First-principles data

r²SCAN with spin–orbit coupling predicts that Al3 Ge2 K1 O9 in P63/mmc, #194 has a valence spin splitting of 0.00 meV, a valence spin splitting coefficient α of 0.00 eV Å, a conduction spin splitting of 0.00 meV and a conduction spin splitting coefficient α of 0.00 eV Å. r²SCAN with spin–orbit coupling gives BaCu2H4 in Cc a valence spin splitting of 33 meV and a conduction spin splitting of 3 meV. r²SCAN with spin–orbit coupling gives BaSeS2 in P-421m a valence spin splitting of 0.00 meV, a conduction spin splitting of 0.00 meV and a conduction spin splitting coefficient α of 0.08 eV Å. r²SCAN with spin–orbit coupling gives La2 S5 Sn1 Zn1 in Cmc21, #36 a valence spin splitting of 5 meV and a conduction spin splitting of 0.00 meV. r²SCAN with spin–orbit coupling predicts that Ca1 Hf1 O8 V2 in I-4m2, #119 has a valence spin splitting of 0.00 meV and a conduction spin splitting of 0.00 meV. r²SCAN with spin–orbit coupling gives Fr1 H3 Rb2 in P-3m1, #164 a valence spin splitting of 0.00 meV, a valence spin splitting coefficient α of 0.00 eV Å, a conduction spin splitting of 0.00 meV and a conduction spin splitting coefficient α of 0.00 eV Å. r²SCAN with spin–orbit coupling gives As1 F10 Nb1 in P-1, #2 a valence spin splitting of 0.00 meV, a valence spin splitting coefficient α of 0.00 eV Å, a conduction spin splitting of 0.00 meV and a conduction spin splitting coefficient α of 0.00 eV Å. r²SCAN with spin–orbit coupling predicts that Cl5 K1 Rb2 Zn1 in I4/mcm, #140 has a valence spin splitting of 0.00 meV, a valence spin splitting coefficient α of 0.00 eV Å, a conduction spin splitting of 0.00 meV and a conduction spin splitting coefficient α of 0.00 eV Å. r²SCAN with spin–orbit coupling predicts that Ca1 Cl3 H1 in P21/c, #14 has a valence spin splitting of 0.00 meV, a valence spin splitting coefficient α of 0.00 eV Å, a conduction spin splitting of 0.00 meV and a conduction spin splitting coefficient α of 0.00 eV Å. r²SCAN with spin–orbit coupling predicts that Se2S in P21 has a valence spin splitting of 150 meV and a conduction spin splitting of 88 meV. r²SCAN with spin–orbit coupling gives Ag1 F8 Ga1 Hg2 in C2/m, #12 a valence spin splitting of 0.00 meV, a valence spin splitting coefficient α of 0.00 eV Å, a conduction spin splitting of 0.00 meV and a conduction spin splitting coefficient α of 0.00 eV Å. r²SCAN with spin–orbit coupling predicts that C14H11N3O4 in P21, #4 has a valence spin splitting of 0.00 meV and a conduction spin splitting of 0.00 meV. r²SCAN with spin–orbit coupling gives C4H8Br2CdN8 in P21/c, #14 a valence spin splitting of 0.00 meV, a valence spin splitting coefficient α of 0.00 eV Å, a conduction spin splitting of 0.00 meV and a conduction spin splitting coefficient α of 0.00 eV Å. r²SCAN with spin–orbit coupling gives F6 Li1 Na1 Pb1 in P-31c, #163 a valence spin splitting of 0.00 meV, a valence spin splitting coefficient α of 0.00 eV Å, a conduction spin splitting of 0.00 meV and a conduction spin splitting coefficient α of 0.00 eV Å. r²SCAN with spin–orbit coupling gives Na1 O1 Pa1 Se2 in Cmcm, #63 a valence spin splitting of 0.00 meV, a valence spin splitting coefficient α of 0.00 eV Å, a conduction spin splitting of 0.00 meV and a conduction spin splitting coefficient α of 0.00 eV Å. r²SCAN with spin–orbit coupling predicts that Ge1 Na1 S2 in P2/m, #10 has a valence spin splitting of 0.00 meV, a valence spin splitting coefficient α of 0.00 eV Å, a conduction spin splitting of 0.00 meV and a conduction spin splitting coefficient α of 0.00 eV Å. r²SCAN with spin–orbit coupling gives Ba6Lu2W3O18 in R-3m a valence spin splitting of 0.00 meV, a valence spin splitting coefficient α of 0.00 eV Å, a conduction spin splitting of 0.00 meV and a conduction spin splitting coefficient α of 0.00 eV Å. r²SCAN with spin–orbit coupling gives C4H16N10O6S in P-1, #2 a valence spin splitting of 0.00 meV, a valence spin splitting coefficient α of 0.00 eV Å, a conduction spin splitting of 0.00 meV and a conduction spin splitting coefficient α of 0.00 eV Å. r²SCAN with spin–orbit coupling predicts that Li1 Rb1 Se2 Sn1 in C2/m, #12 has a valence spin splitting of 0.00 meV, a valence spin splitting coefficient α of 0.00 eV Å, a conduction spin splitting of 0.00 meV and a conduction spin splitting coefficient α of 0.00 eV Å. r²SCAN with spin–orbit coupling predicts that Ac1 Ba2 O6 Sb1 in C2/m, #12 has a valence spin splitting of 0.00 meV, a valence spin splitting coefficient α of 0.00 eV Å, a conduction spin splitting of 0.00 meV and a conduction spin splitting coefficient α of 0.00 eV Å. r²SCAN with spin–orbit coupling predicts that O1 Se3 Te1 in P1, #1 has a valence spin splitting of 73 meV, a valence spin splitting coefficient α of 0.35 eV Å and a conduction spin splitting of 110 meV. r²SCAN with spin–orbit coupling predicts that Li2 O6 P1 V1 in Pna21, #33 has a valence spin splitting of 0.00 meV and a conduction spin splitting of 0.00 meV. r²SCAN with spin–orbit coupling predicts that Ag1 F4 In1 in Cmmm, #65 has a valence spin splitting of 0.00 meV, a valence spin splitting coefficient α of 0.00 eV Å, a conduction spin splitting of 0.00 meV and a conduction spin splitting coefficient α of 0.00 eV Å. r²SCAN with spin–orbit coupling gives H1 P1 Rb2 in Pnma, #62 a valence spin splitting of 0.00 meV, a valence spin splitting coefficient α of 0.00 eV Å, a conduction spin splitting of 0.00 meV and a conduction spin splitting coefficient α of 0.00 eV Å. r²SCAN with spin–orbit coupling predicts that Ag1 Br1 Ga1 I3 in P1, #1 has a valence spin splitting of 7 meV, a valence spin splitting coefficient α of 0.19 eV Å, a conduction spin splitting of 15 meV and a conduction spin splitting coefficient α of 0.20 eV Å. r²SCAN with spin–orbit coupling gives C6H16Br2GeP2 in C2/c, #15 a valence spin splitting of 0.00 meV, a valence spin splitting coefficient α of 0.00 eV Å, a conduction spin splitting of 0.00 meV and a conduction spin splitting coefficient α of 0.00 eV Å. r²SCAN with spin–orbit coupling gives silver fluoride (AgF) in P-6m2, #187 a valence spin splitting of 130 meV and a conduction spin splitting of 0.00 meV. r²SCAN with spin–orbit coupling gives Na6 S4 Zn1 in P63mc, #186 a valence spin splitting of 0.00 meV and a conduction spin splitting of 0.00 meV. r²SCAN with spin–orbit coupling gives C20H15Br2NO in P-1, #2 a valence spin splitting of 0.00 meV, a valence spin splitting coefficient α of 0.00 eV Å, a conduction spin splitting of 0.00 meV and a conduction spin splitting coefficient α of 0.00 eV Å. r²SCAN with spin–orbit coupling gives Cs1 I6 Mg1 Y1 in P312, #149 a valence spin splitting of 0.00 meV and a conduction spin splitting of 0.00 meV. r²SCAN with spin–orbit coupling predicts that Br8 Ga2 Hg1 in C2/m, #12 has a valence spin splitting of 0.00 meV, a valence spin splitting coefficient α of 0.00 eV Å, a conduction spin splitting of 0.00 meV and a conduction spin splitting coefficient α of 0.00 eV Å. r²SCAN with spin–orbit coupling predicts that Ag1 Al2 Br8 Cs1 in P-3, #147 has a valence spin splitting of 0.00 meV, a valence spin splitting coefficient α of 0.00 eV Å, a conduction spin splitting of 0.00 meV and a conduction spin splitting coefficient α of 0.00 eV Å.